{"formula": "H-passivated Si0.5Ge0.5(100)-2×1 (one H on every dimer atom) after an uptake of 3.3 HF/nm²", "case": "recoil ejection of SiHF from the surface, single 5.479 eV recoil event, entire SiHF fragment knocked perpendicularly away from the surface, initially held by 2 Si–Ge bonds with its Si atom 3.13 Å lower than the highest atom, lateral cell area 1.22 nm², 0 K", "xc": "r²SCAN molecular dynamics", "restoring force on SiHF at 11.8 fs [eV/Å]": 2.81, "restoring force on SiHF at 23.8 fs [eV/Å]": 3.20, "restoring force on SiHF at 40.3 fs [eV/Å]": 2.82, "restoring force on SiHF at 65.8 fs [eV/Å]": 1.10, "restoring force on SiHF at 106.3 fs [eV/Å]": 0.07, "restoring force on SiHF at 154.28 fs [eV/Å]": 0.20}